Simulation summary

## Rb2MnTiS4 (space group Fddd, no. 70)
r²SCAN+rVV10 results
hole mass (along a): 1.1 m_e
hole mass (along b): 22 m_e
hole mass (along c): 28 m_e

## RuAsTe (space group P21/c)
r²SCAN results
hole mass (at 6° from a): 0.68 m_e
hole mass (along b): 0.74 m_e
hole mass (at 6° from the normal to the ab plane): 1.4 m_e

## Tl3SCl (space group C2/m, no. 12)
r²SCAN+rVV10 results
hole mass (along b): 0.43 m_e
hole mass (at 9° from [10−1]): 0.61 m_e
hole mass (at 9° from [101]): 0.96 m_e

## CaAl4Si2O10(OH)2 (space group Cc, no. 9)
r²SCAN results
hole mass (along a): 9.7 m_e
hole mass (along b): 13 m_e

## Th3As2N2 (space group C2/m)
r²SCAN results
hole mass (at 8° from c): 0.33 m_e
hole mass (along b): 0.66 m_e
hole mass (at 8° from the normal to the bc plane): 1.1 m_e

## MnFe(PO4)2 (space group Pmc21)
r²SCAN+U results
hole mass (along a): 0.63 m_e
hole mass (along b): 5.5 m_e

## CaLaNS (space group R3m, no. 160)
r²SCAN results
hole mass (in the ab plane): 2.8 m_e
hole mass (along c): 3.5 m_e

## LaNdCu2O4 (space group P-3m1, no. 164)
r²SCAN results
hole mass (in the ab plane): 5.9 m_e
hole mass (along c): 1.6 m_e

## HoSbBr6 (space group C2, no. 5)
r²SCAN+rVV10 results
hole mass (at 14° from the normal to the bc plane): 1.2 m_e
hole mass (at 14° from c): 2.5 m_e
hole mass (along b): 3.3 m_e

## merwinite (Ca3MgSi2O8)
r²SCAN results
hole mass (along a): 4.0 m_e
hole mass (along b): 9.0 m_e
hole mass (normal to the ab plane): 42 m_e

## C24H22O4 (space group P-1, no. 2)
r²SCAN+rVV10 results
hole mass (at 7° from b): 3.3 m_e
hole mass (at 25° from [101]): 19 m_e
hole mass (at 14° from [10−1]): 43 m_e

## NaMg4As3 (space group R-3m)
r²SCAN results
hole mass (in the ab plane): 0.81 m_e
hole mass (along c): 3.5 m_e

## olivine-type NaGdGeO4
r²SCAN results
hole mass (along b): 1.6 m_e
hole mass (along c): 6.4 m_e
hole mass (along a): 46 m_e

## C5H13ClN2O (space group P21, no. 4)
r²SCAN+rVV10 results
hole mass (along b): 4.7 m_e
hole mass (along a): 20 m_e

## LiTlBi2O6 (space group R3)
r²SCAN results
hole mass (in the ab plane): 3.0 m_e
hole mass (along c): 1.4 m_e

## Bi3O4Br (space group Pnna, no. 52)
r²SCAN results
hole mass (along c): 3.0 m_e
hole mass (along a): 3.6 m_e
hole mass (along b): 30 m_e